CrSb₃Se₄S₄ in C2/m, no. 12 was studied in revTPSS (remark: doubtful: it includes the strain energy of another functional's geometry), where its excess enthalpy over a mechanical mixture of R-3m CrSb₃S₈ and R-3m CrSb₃Se₈ equals 0.542 meV/atom.